Simulation summary

W substituting for Hf in ordered Hf0.5Zr0.5O2 (Pc) (polar orthorhombic phase, Hf and Zr in alternate (001) planes, charge +1, spin 1/2, about C1 symmetry, nucleus: Zr with 7 O at 2.02 to 2.27 Å, 3.42 Å from the atom with the most spin) was studied in DD-PBE0 on HSE06 geometries (remark: hardly checked against measurements for such a metal; the isotropic part lacks core polarization), where its ⁹¹Zr anisotropic hyperfine coupling constant b (A∥ = a + 2b) equals -0.77 MHz.

Sr substituting for Zr adjacent to N substituting for O in monoclinic O2Zr (charge +2, spin 1/2, on the O site with 3 Zr at a mean 2.09 Å, about C1 symmetry, nucleus: Zr with 6 O at 2.07 to 2.20 Å and 1 N at 2.41 Å, 2.41 Å from the atom with the most spin) was studied in DD-PBE0 on HSE06 geometries (remark: the isotropic part lacks core polarization), where its ⁹¹Zr anisotropic hyperfine coupling constant b (A∥ = a + 2b) equals 0.67 MHz.